Calculated properties

Ta6V8Ge3C10As3 (space group Pm, no. 6) / DFT-r2SCAN (remark: the magnetic order is undecided) / net magnetic moment μ 0.03 μB per atom
Sc6Co8Ni8Si7 (space group Fm-3m) / DFT-r2SCAN / calculated energy gap 0.00 eV
Mg5Nb4O15 (space group P-3, no. 147) / DFT-r2SCAN / net magnetic moment μ 0.00 μB per atom
Na4Sn2Si3O12 (space group R-3c, no. 167) / DFT-r2SCAN / modulus of rigidity 67 GPa / tensile modulus 169 GPa
Na2Ir2O7 (1 0 3) surface (space group I41md, no. 109) / DFT-r2SCAN / surface energy γ 0.99 J/m^2
RaCd18Zn17Se36 (space group P-4m2, no. 115) / HSEsol / calculated density 5.60 g cm⁻³ / energy relative to competing phases 37 meV per atom
Ni3CuZn4 (1 0 1) surface (space group I4/mmm, no. 139), slab: large / the study of adsorption in HSE06 (starting from r2SCAN's structures) / HSE06 adsorption energy of H -0.70 eV / CH3 adsorption energy (HSE06) 0.69 eV / HSE06-calculated ΔE_H* − ΔE_CH3* -1.39 eV
GeSi4C5 (space group I-4) / DFT-r2SCAN / calculated density 3.83 g cm⁻³ / energy relative to competing phases 75 meV per atom / cohesive energy 6.23 eV per atom
Pb2Ge(SeO3)4 (space group P21/c, no. 14) / DFT-r2SCAN / calculated energy gap 3.84 eV [experimental value: Pb2Ge(SeO3)4 (monoclinic): band gap = 4.1 eV]
Ni4Al7Se2 (0001) surface (space group R-3m, no. 166), spin polarisation off / DFT-r2SCAN / work function 3.49 eV
CuF2 (space group Cmc21, no. 36) / HSE06+D3 / calculated energy gap 4.92 eV
ScTiN (space group R-3m, no. 166) / DFT-r2SCAN / volume 14.1 Å3/atom